1. 3R-Lu2CCl2, at 4.5 GPa: r2SCAN+D3(BJ) unit-cell edge length a 3.525 Å, lattice constant c 25.83 Å, ρ 7.758 g cm⁻³, ⟨d_NN⟩ 2.505 Å, distance from carbon to the closest atom in its first coordination shell 2.406 Å, distance from C to its farthest first-shell neighbor 2.406 Å; vs expt.: Lu2CCl2 (3R, R-3m) at ambient pressure: a = 3.602, c = 27.16 Å
2. CuTi2As3 (space group P-4m2, tetragonal): N12 E_f -0.63 eV per atom
3. Mg2AuN (space group R3m): DFT-PBEsol θ_D^el 313.0 K
4. Ag3SO4F (space group P-43m, cubic): SevenNet-l3i5 (machine-learned potential) lowest zone-center optical phonon frequency (negative if imaginary) 37.25 cm^-1
5. In4NAs3 (space group R3m): DFT-r2SCAN mean atomic volume 25.1 Å³/atom
6. ZnTl2 (space group I4/mcm, tetragonal): DFT-PBEsol (remark: without LO-TO splitting) highest-frequency Γ mode without LO–TO splitting 154 cm^-1
7. Li2AlBS4 (space group I-4, tetragonal): DFT-HSE06 (remark: without LO-TO splitting) highest-frequency Γ mode without LO–TO splitting 651 cm^-1
8. La2ZnHgHf2As6 (space group Pm): PET-OMat-S (machine-learned potential) E_f -0.83 eV per atom